{"compound": "aluminum bismuth sulfide (AlBiS)", "space_group": "Cmc2_1, no. 36", "method": "PBEsol", "electronic density of states near the Fermi level (within about 0.2 eV) [states/eV per atom]": 0.139}
{"compound": "simple cubic P", "system": "at 10 GPa", "method": "LDA", "electronic density of states near the Fermi level (within about 0.2 eV) [states/eV per atom]": 0.288, "average Fermi velocity [10⁵ m/s]": 16.25}
{"compound": "HfZr2TiN2", "space_group": "Amm2", "method": "r²SCAN", "electronic density of states near the Fermi level (within about 0.2 eV) [states/eV per atom]": 0.453}
{"compound": "intermetallic Y3CoAg2", "space_group": "P4/mmm, no. 123", "method": "r²SCAN", "electronic density of states near the Fermi level (within about 0.2 eV) [states/eV per atom]": 0.622, "near-EF spin polarization [%]": 12.54, "G_VRH [GPa]": 34.67, "Hill-averaged Young's modulus [GPa]": 89.74, "c11 [GPa]": 118.4, "c12 [GPa]": 43.06}